Mg at the Σ11 (332)[1-10] symmetric tilt grain boundary in bcc Mo, one solute atom per 0.93 nm² by RPBE (remark: the same calculation in r2SCAN missed its lab check) => segregation energy from a substitutional site in bulk Mo (negative if bound) (most stable site) -0.28 eV